| compound | space group | system | method | remark | result |
|---|---|---|---|---|---|
| zinc blende GaN with Zn on 8.33% of the cation sites and Hf on 8.33% of the cation sites | - | stress-free, one quasi-random Ga40Zn4Hf4N48 cell | r2SCAN+rVV10 | not checked against measurements | energy relative to the wurtzite phase 7.9 meV per formula unit |
| an adlayer of SiCl on Co(0001) | - | 0.85 nm² cell | RPBE//rev-vdW-DF2 | not checked against measurements; lies above a mixture of thinner and denser layers in rev-vdW-DF2 | integral formation energy per adsorbate at 3.5 nm⁻² coverage, vs. SiH4(g), HCl(g) and H2(g) -1.39 eV |
| atomic O adsorbed on α-cristobalite SiO2(101) with 4.9 single silanols per nm² | - | coverage 0.61 per nm² | r2SCAN+rVV10 | this method missed its lab check; at best metastable, as a reacted form is lower in r2SCAN+rVV10; a bond of the surface opens | energy of adsorption, negative when adsorption is favorable -1.16 eV; adsorption energy referenced to half a gas-phase O2 molecule 1.67 eV |
| HfZrO4 (hafnium zirconium oxide) | No. 7 | H_i, polar orthorhombic phase, Hf and Zr in alternate (001) planes, charge 0, spin 1/2, about C1 symmetry, nucleus: O with 1 H at 1.01 Å, 2 Hf at 2.14 to 2.31 Å and 1 Zr at 2.27 Å, 3.39 Å from the atom with the most spin | r2SCAN on HSE06 geometries | this charge is never the stable one | e²qQ/h for ¹⁷O -5.97 MHz; integrated spin magnetization in the atom's Voronoi volume 0.069 electrons |
| gas-phase dissociation styrene⁺ → Ph⁺ + C2H3 | - | - | ωB97M-V//ωB97X-D3(BJ) | not checked against measurements | dissociation energy D_0 4.77 eV |
| Ru at the Mo Σ3 (111) symmetric tilt GB with [1-10] tilt axis (bcc) | - | solute at the Mo site with the most free volume, 1 atom per 0.69 nm² | r²SCAN | this method missed its lab check | segregation energy ΔE_seg from a bulk Mo substitutional site (negative if bound) -0.81 eV |
| freestanding rutile-type TiO2 (P42/mnm) nanosheet with (001) faces and a thickness of 7 cation layers | - | uncovered surfaces | r2SCAN+rVV10 | not checked against measurements | avg. bond length of surface O (CN = 2) 1.87 Å; average Bader charge of 2-fold coordinated surface O -1.14 e |
| the reaction NiCp(NO)(g) + 4 SiH3Cl(g) → NiSi2(s) + 1/3 CpH(g) + 2 SiCl2(g) + 2/3 C2H2(g) + HCN(g) + CO(g) + 19/3 H2(g) | - | - | ωB97M-V with measured sublimation enthalpies and rev-vdW-DF2's formation energy of the solid | this method missed its lab check | ΔrH(298 K) 0.92 eV |